First-principles data

Within optB88-vdW//rev-vdW-DF2, the Rh(acac)2* + O* → Rh(acac)* + CH3C(O)2CHC(CH3)O* step on rhodium (100) (acac: acetylacetonate) (remark: the same calculation in rev-vdW-DF2 missed its lab check; the barrier may be too low, as DFT didn't follow the whole path; DFT didn't follow the whole path) is found to have a reaction barrier referenced to the separately adsorbed reactants of 1.79 eV.